First-principles data

Cu2InGaSe4 in I-4 | DFT (r2SCAN) | ab-plane hole mass 0.81 mₑ | mh* along c 0.77 mₑ
Ba3Ca4Mg in P4/mmm | DFT (r2SCAN) | atomic volume 49 Å³/atom
Ta4C2SbP in P-6m2 | DFT (r2SCAN) | zz component of the C electric-field-gradient tensor in its principal axis system 0.27 ×10²¹ V/m² | carbon electric field gradient (EFG) asymmetry parameter 0.00 | zz component of the Sb electric-field-gradient tensor in its principal axis system -10.9 ×10²¹ V/m² | antimony electric field gradient (EFG) asymmetry parameter 0.00 | magnitude of e²qQ/h at the Sb site 143 MHz | highest NQR transition frequency for Sb 43.0 MHz
MnMo2V6 in C2/m | DFT (r2SCAN) | V 3d electron count per atom (filled states) 3.9 | V 3d-band center vs. EF (occupied states) -1.52 eV | Mo 4d electron count per atom (filled states) 5.5 | Mo 4d-band center vs. EF (occupied states) -2.33 eV | Mn 3d electron count per atom (filled states) 5.8 | Mn 3d-band center vs. EF (occupied states) -2.03 eV